Formula & Symmetry & System & Functional & Remark & Result \\
\hline
In8Se & - & (100)-oriented film, ~11 Å thick & HSE06 & - & average DOS within approximately ±0.2 eV of the Fermi level 0.392 states/eV per atom \\
rhombohedral Cu2Ni3Ru2 & R-3m & (11-20) surface plane, 6.5-Å-thick slab & PBEsol & - & average DOS within approximately ±0.2 eV of the Fermi level 1.307 states/eV per atom; spin polarization ratio near the Fermi energy -46.80 %; largest local spin magnetic moment μ_spin 0.777 μ_B \\
tetragonal Nb5Ta3 & P4/mmm & (1 1 0) surface plane, 6.9-Å-thick slab & PBEsol & doubtful & average DOS within approximately ±0.2 eV of the Fermi level 1.176 states/eV per atom \\
monoclinic Cu3Ag5 & C2/m & (1 0 0) surface plane, 9.0-Å-thick slab & LDA & - & average DOS within approximately ±0.2 eV of the Fermi level 0.297 states/eV per atom \\
Pt3CuAl6 & P3m1 & - & LDA & - & average DOS within approximately ±0.2 eV of the Fermi level 0.193 states/eV per atom \\
Au4MnY & - & (110)-oriented film, approximately 8 Å thick, with Pd on the outermost Au sites & HSE06 & - & average DOS within approximately ±0.2 eV of the Fermi level 0.348 states/eV per atom; spin polarization ratio near the Fermi energy -14.14 %; largest local spin magnetic moment μ_spin 4.562 μ_B \\
HfIrAl2 & Cmcm & (010) surface, 19.1 Å film & r2SCAN & - & average DOS within approximately ±0.2 eV of the Fermi level 0.314 states/eV per atom \\
tetragonal ScTe4 & P4/mcc & (1 0 1) surface plane, 9.7-Å-thick slab & PBEsol & - & average DOS within approximately ±0.2 eV of the Fermi level 0.194 states/eV per atom \\
rhombohedral Al2Cu3Pt2 & R3m & (11-20) surface plane, 5.5-Å-thick slab & HSE06 & - & average DOS within approximately ±0.2 eV of the Fermi level 0.263 states/eV per atom \\
monoclinic GaIn3As2Sb2 & C2/m & (1 0 0) surface plane, 20.1-Å-thick slab & LDA & - & average DOS within approximately ±0.2 eV of the Fermi level 0.532 states/eV per atom \\
tetragonal Pd4Ti & I4/m & (0 0 1) surface plane, 7.7-Å-thick slab & r²SCAN+SOC & - & average DOS within approximately ±0.2 eV of the Fermi level 0.704 states/eV per atom \\
cubic Ni3Rh & Pm-3m & (1 1 1) surface plane, 4.1-Å-thick slab & HSEsol & doubtful: the run may have ended in a false, metastable or unconverged electronic or spin state & average DOS within approximately ±0.2 eV of the Fermi level 0.383 states/eV per atom; spin polarization ratio near the Fermi energy -23.28 %; largest local spin magnetic moment μ_spin 1.124 μ_B \\
orthorhombic GaNi2La2 & Cmmm & (1 0 0) surface plane, 7.9-Å-thick slab & optB88-vdW & - & average DOS within approximately ±0.2 eV of the Fermi level 0.812 states/eV per atom \\
RuNi4Al5 & P4/mmm & (110) surface, 4.1 Å film & GAM & - & average DOS within approximately ±0.2 eV of the Fermi level 0.668 states/eV per atom \\
cubic InZnPt & F-43m & (1 1 0) surface plane, 4.3-Å-thick slab & HSE12s+SOC & - & average DOS within approximately ±0.2 eV of the Fermi level 0.300 states/eV per atom \\
BaMnRhP2 & I-4m2 & (100) surface, 7.8 Å film & SOGGA & - & average DOS within approximately ±0.2 eV of the Fermi level 0.575 states/eV per atom; spin polarization ratio near the Fermi energy -40.05 %; largest local spin magnetic moment μ_spin 2.882 μ_B \\
Y5RhAu4 & P4/mmm & - & SOGGA & - & average DOS within approximately ±0.2 eV of the Fermi level 0.642 states/eV per atom \\
monoclinic In3Rh7 & C2/m & (1 1 0) surface plane, 7.7-Å-thick slab & PBEsol & - & average DOS within approximately ±0.2 eV of the Fermi level 1.209 states/eV per atom \\
tetragonal BiCa2As & P4/mmm & (1 1 0) surface plane, 12.5-Å-thick slab & HSEsol & - & average DOS within approximately ±0.2 eV of the Fermi level 0.379 states/eV per atom \\
tetragonal Cu4Pd4Pt & I4/mmm & (1 1 0) surface plane, 11.4-Å-thick slab & LDA & - & average DOS within approximately ±0.2 eV of the Fermi level 0.851 states/eV per atom \\
rhombohedral Ca4S3 & R-3m & (10-11) surface plane, 3.4-Å-thick slab & LDA & - & average DOS within approximately ±0.2 eV of the Fermi level 0.499 states/eV per atom \\
tetragonal Ga2Sc2La & I4/mmm & - & r2SCAN & - & average DOS within approximately ±0.2 eV of the Fermi level 0.717 states/eV per atom \\
Ba3Ga2 & C2/c & (110) surface, 6.1 Å film & r2SCAN & - & average DOS within approximately ±0.2 eV of the Fermi level 0.911 states/eV per atom \\
HfSnS2Te2 & P2/m & sheet, 2 layers & LDA & - & average DOS within approximately ±0.2 eV of the Fermi level 0.161 states/eV per atom \\
InAu4Sc2Mg & - & (11-20)-oriented film, thickness ≈ 12 Å, indexed as {110} in the underlying cubic cell, Ga substituted for the outermost In & HSE06 & - & average DOS within approximately ±0.2 eV of the Fermi level 0.397 states/eV per atom \\
tetragonal Al2Pt5Y & I4/mmm & (1 0 0) surface plane, 4.1-Å-thick slab & r2SCAN & doubtful & average DOS within approximately ±0.2 eV of the Fermi level 0.492 states/eV per atom \\
orthorhombic CuAg4 & Cmcm & (1 0 0) surface plane, 4.0-Å-thick slab & r2SCAN & doubtful & average DOS within approximately ±0.2 eV of the Fermi level 0.394 states/eV per atom \\
Mg5Y & P4/mmm & - & PBEsol & doubtful & average DOS within approximately ±0.2 eV of the Fermi level 0.566 states/eV per atom \\
CaMgLa2 & P4/mmm & - & LDA & - & average DOS within approximately ±0.2 eV of the Fermi level 1.161 states/eV per atom; Fermi velocity averaged over the Fermi surface 2.450 10⁵ m/s \\
tetragonal Au4Ti & I4/m & (1 0 1) surface plane, 10.1-Å-thick slab & r2SCAN & - & average DOS within approximately ±0.2 eV of the Fermi level 0.577 states/eV per atom \\
monoclinic Sn2Ag4Ba3 & C2/m & - & r2SCAN & - & average DOS within approximately ±0.2 eV of the Fermi level 0.530 states/eV per atom \\
hexagonal Nb2BAs & P63/mmc & (11-20) surface plane, 6.7-Å-thick slab & r2SCAN & - & average DOS within approximately ±0.2 eV of the Fermi level 0.541 states/eV per atom \\